CdLa2Pb (Amm2, orthorhombic) by r²SCAN -> density of states within about 0.2 eV of the Fermi level 1.204 states/eV per atom, mean Fermi velocity 1.878 10⁵ m/s
NiZn (R-3m, rhombohedral), same cell size and shape as CuZn by LDA -> density of states within about 0.2 eV of the Fermi level 0.773 states/eV per atom, largest spin moment on one atom 0.000 μB
Si2TaTi (P-6m2, hexagonal), under biaxial strain of -3.6% in the (010) plane by r²SCAN -> density of states within about 0.2 eV of the Fermi level 0.514 states/eV per atom, mean Fermi velocity 5.556 10⁵ m/s
B2FeNi (I-4m2, tetragonal), under biaxial strain of -1.2% in the (001) plane by GGA-PBE -> density of states within about 0.2 eV of the Fermi level 0.589 states/eV per atom, spin polarisation near the Fermi level -28.81 %, largest spin moment on one atom 1.133 μB, energy relative to the unstrained cell 3.300 meV/atom, mean in-plane stress, positive in tension -5.631 GPa
BaN3Sn (Pm-3m, cubic), under an applied pressure of 1.5 GPa by r²SCAN -> density of states within about 0.2 eV of the Fermi level 1.103 states/eV per atom
CoNNi3 (R3m, rhombohedral) by revTPSS -> density of states within about 0.2 eV of the Fermi level 1.172 states/eV per atom, spin polarisation near the Fermi level -26.92 %, largest spin moment on one atom 0.911 μB
AlBi2FeO6 (C2/m, monoclinic) by GGA-PBEsol -> density of states within about 0.2 eV of the Fermi level 0.288 states/eV per atom, spin polarisation near the Fermi level -60.00 %, largest spin moment on one atom 2.092 μB
fcc scandium by LDA -> density of states within about 0.2 eV of the Fermi level 1.808 states/eV per atom, mean Fermi velocity 2.753 10⁵ m/s
SrCuSnO4 (I4mm) by GGA-PBEsol (remark: doubtful) -> density of states within about 0.2 eV of the Fermi level 0.129 states/eV per atom
Ag (Fm-3m) by WC+SOC (remark: doubtful) -> density of states within about 0.2 eV of the Fermi level 0.270 states/eV per atom
NbPtS4 (P2/m, monoclinic) by r2SCAN+rVV10 -> density of states within about 0.2 eV of the Fermi level 0.599 states/eV per atom
ordered PtS0.5Se1.5 (Cm, monoclinic) by LDA (remark: doubtful) -> density of states within about 0.2 eV of the Fermi level 0.200 states/eV per atom
cubic perovskite CrO3Pb, same cell size and shape as PbTiO3 by GGA-PBEsol -> density of states within about 0.2 eV of the Fermi level 0.644 states/eV per atom, spin polarisation near the Fermi level 100 %, largest spin moment on one atom 1.885 μB; vs observed: unstrained CrO3Pb (cubic perovskite, Pm-3m): ordered moment = 2.1 μB (for Cr)
C4NbTa2Ti (P2/m, monoclinic), under biaxial strain of -0.75% in the (001) plane by GGA-PBEsol -> density of states within about 0.2 eV of the Fermi level 0.332 states/eV per atom, energy relative to the unstrained cell 2.404 meV/atom, mean in-plane stress, positive in tension -4.774 GPa
Ge2Ni3Pt3Si (Pm, monoclinic), under biaxial strain of -4.5% in the (001) plane by GGA-PBE -> density of states within about 0.2 eV of the Fermi level 0.257 states/eV per atom
CoMnS2 (R-3m, rhombohedral) by WC -> density of states within about 0.2 eV of the Fermi level 0.717 states/eV per atom, mean Fermi velocity 3.196 10⁵ m/s, spin polarisation near the Fermi level -45.55 %, largest spin moment on one atom 3.798 μB